r2SCAN (VASP) predicts that Be on Ru's site at the intrinsic stacking fault on (111) in Ru (Fm-3m) (remark: not checked against measurements) has a ΔE_seg (site adjacent to the fault plane, nearest position, negative = segregation favored) of 0.114 eV and a segregation energy at the lowest-energy site near the fault (negative = bound) of -0.065 eV. PBEsol on r2SCAN geometries predicts that Se_Si at the (110) APB in silicon carbide (F-43m) (after sliding sideways from the ideal structure, charge 0) (remark: not checked against measurements; the reference site may not be converged; the charge may not stay on the guest) has a ΔE_seg (site adjacent to the fault plane, nearest position, negative = segregation favored) of -1.848 eV.